Calculations on PuRh2Si2 (I4/mmm, No. 139) (+2% (100) biaxial strain) with MACE-MPA-0 (machine-learned potential) (remark: not the ground state) yield an elastic strain energy of 8.211 meV atom⁻¹ and an average of the two in-plane principal stresses (tension taken as positive) of 3.803 GPa.
With PET-OMAD-S (machine-learned potential), we obtain for SrSiO3 (Pm-3m, No. 221) ((001) plane strained biaxially by -1.5%, remaining dimensions unchanged) an elastic strain energy of 7.115 meV atom⁻¹ and an average of the two in-plane principal stresses (tension taken as positive) of -8.125 GPa.
With DFT (PBEsol), we obtain for Sc2GaAlN4 (I-4, No. 82) (under uniaxial strain of +1.5% in the [110] direction) an elastic strain energy of 1.010 meV atom⁻¹ and a tension-positive uniaxial stress of 1.700 GPa.
Calculations on SiO2 (P21/c, No. 14) (-1.5% (100) biaxial strain) with non-SCC DFTB (tight binding) yield an elastic strain energy of 0.537 meV atom⁻¹ and an average of the two in-plane principal stresses (tension taken as positive) of -0.503 GPa.
With PET-OMAD-S (machine-learned potential), we obtain for NiCuAl2 (P4/mmm, No. 123) (+1% (001) biaxial strain) an elastic strain energy of 0.678 meV atom⁻¹ and an average of the two in-plane principal stresses (tension taken as positive) of 0.918 GPa.
With vdW-DF2, we obtain for PbGe3SSe3 (Cm, No. 8) (under uniaxial strain of -0.75% in the [010] direction) an elastic strain energy of 0.216 meV atom⁻¹ and a tension-positive uniaxial stress of -0.318 GPa.
With SevenNet-l3i5 (machine-learned potential), we obtain for Mn4N (Pm-3m, No. 221) ((110) plane strained biaxially by +3%, remaining dimensions unchanged) an elastic strain energy of 26.88 meV atom⁻¹ and an average of the two in-plane principal stresses (tension taken as positive) of 10.71 GPa.
With DFT (PBEsol), we obtain for Ga7AlAs2Sb6 (Pm, No. 6) (+2.4% (001) biaxial strain) an elastic strain energy of 7.327 meV atom⁻¹ and an average of the two in-plane principal stresses (tension taken as positive) of 1.856 GPa.
With PET-OMat-S (machine-learned potential), we obtain for CrRh2Pb (I4/mmm) (+1% biaxial strain in the (001) plane) an elastic strain energy of 1.199 meV atom⁻¹ and an average of the two in-plane principal stresses (tension taken as positive) of 1.153 GPa.
Calculations on a 2D sheet of B2NSb (under an in-plane biaxial strain of +2.25%) with LAK yield an elastic strain energy of 10.86 meV atom⁻¹ and an average in-plane stress (tensile positive) of 2.316 N/m.
With PET-OMat-S (machine-learned potential), we obtain for Pd3Co2In2 (C2/m, No. 12) (+3% (100) biaxial strain) an elastic strain energy of 7.869 meV atom⁻¹ and an average of the two in-plane principal stresses (tension taken as positive) of 2.440 GPa.
Calculations on hexagonal SrNiO3 (under uniaxial strain of +1.5% in the [1-100] direction) with DFT (r2SCAN) yield an elastic strain energy of 1.357 meV atom⁻¹ and a tension-positive uniaxial stress of 2.421 GPa.
Calculations on La3BiSe2 (P-3m1, No. 164) (+1.5% (0001) biaxial strain) with PET-OMAD-S (machine-learned potential) yield an elastic strain energy of 2.112 meV atom⁻¹ and an average of the two in-plane principal stresses (tension taken as positive) of 0.685 GPa.
Calculations on Ta2TiSi3C6 (P3m1, No. 156) (+1% (11-20) biaxial strain) with DFT (r2SCAN) yield an elastic strain energy of 3.176 meV atom⁻¹ and an average of the two in-plane principal stresses (tension taken as positive) of 4.204 GPa.
With GFN1-xTB (tight binding), we obtain for ZrTi6C2N5 (Cm) (-3% uniaxial strain along [010]) an elastic strain energy of 9.264 meV atom⁻¹ and a tension-positive uniaxial stress of -11.37 GPa.
With DFT (PBEsol), we obtain for hexagonal-diamond Ge (P63/mmc) (+1.5% biaxial strain in the (11-20) plane) an elastic strain energy of 4.709 meV atom⁻¹ and an average of the two in-plane principal stresses (tension taken as positive) of 2.326 GPa.